Q: What does r²SCAN give for TaNb4C5 in I4/m?
A: The formation enthalpy is -0.6 eV/atom.

Task: estimate the HSE result for Pb5Cu2Se6 in #99.
Answer: formation enthalpy -0.5 eV/atom

Task: estimate the r²SCAN result for HoOs3IrP12 in #148.
Answer: formation enthalpy -0.7 eV/atom

Task: estimate the r²SCAN+rVV10 result for Al2O2Se in #36.
Answer: formation enthalpy -2.5 eV/atom

Task: estimate the r²SCAN+rVV10 result for ordered K0.5Na0.5AlSb4 in #31.
Answer: formation enthalpy -0.3 eV/atom

Q: What does r²SCAN+rVV10 give for ZrN in #194?
A: The formation enthalpy is -2.0 eV/atom.
In experiments on ZrN (Fm-3m), the formation enthalpy is -368.4 kJ/mol, or -1.909 eV/atom (298 K).

Q: What does GGA-PBEsol give for NiBe3 in I4/mmm?
A: The formation enthalpy is -0.3 eV/atom.

Q: What does r²SCAN give for Li2Nb5Pd in #129?
A: The formation enthalpy is -0.1 eV/atom.

Q: What does r²SCAN give for 4H-ZnS in P63mc?
A: The formation enthalpy is -1.0 eV/atom.
In the lab, ZnS (sphalerite, F-43m) shows a formation enthalpy of -202.9 kJ/mol (298 K).

Task: estimate the HSE result for In2Si3TeO12 in #3.
Answer: formation enthalpy -2.1 eV/atom

Task: estimate the r²SCAN+rVV10 result for (NO2)B2F7 in #5.
Answer: formation enthalpy -2.2 eV/atom

Q: What does r²SCAN+rVV10 give for AlAs in #55?
A: The formation enthalpy is -0.6 eV/atom.
In experiments on AlAs (F-43m), the formation enthalpy is -27.8 kcal/mol, or -0.603 eV/atom (298 K).

Q: What does r²SCAN give for NaBa3Ca3 in #107?
A: The formation enthalpy is 0.0 eV/atom.

Task: estimate the r²SCAN+rVV10 result for HfAs2S2 in R-3m.
Answer: formation enthalpy -1.1 eV/atom

Q: What does r²SCAN give for LiSrAlSb2 in #156?
A: The formation enthalpy is -0.8 eV/atom.

Q: What does r²SCAN give for CoCu6Ga3 in #123?
A: The formation enthalpy is -0.1 eV/atom.

Q: What does r²SCAN+rVV10 give for Na5RhTi2Se8 in C2/m?
A: The formation enthalpy is -1.2 eV/atom.

Task: estimate the r²SCAN result for FeNi2Pt in #131.
Answer: formation enthalpy -0.2 eV/atom